Calculated properties

transition-state theory on r2SCAN+rVV10 (no better than guessing on published processes) gives the initial uptake of MoCl5 after the inhibitor aniline (100 Pa; a full layer wherever it stays) on bare Mo(110) versus amorphous SiO2 with 4.1 F per nm² (10 Pa precursor partial pressure) (remark: this method missed its lab check on sticking probabilities; first steps on ideal surfaces, not a film's selectivity; one patch of a glass that a learned potential made; the limits are for a further step that takes 1 s or no time; the slab has a lower form; this approach missed its lab check on selectivity) a lower limit of log10 of the uptake rate on Mo(110) over that on fluorinated SiO2 (250 °C) of 10.7, a lower limit of log10 of the uptake rate on Mo(110) over that on fluorinated SiO2 (400 °C) of 7.6, a lower limit of log10 of the uptake rate on Mo(110) over that on fluorinated SiO2 (550 °C) of 6.3, a upper limit of log10 of the uptake rate on Mo(110) over that on fluorinated SiO2 (250 °C) of 13.8, a upper limit of log10 of the uptake rate on Mo(110) over that on fluorinated SiO2 (400 °C) of 14.8 and a upper limit of log10 of the uptake rate on Mo(110) over that on fluorinated SiO2 (550 °C) of 15.4.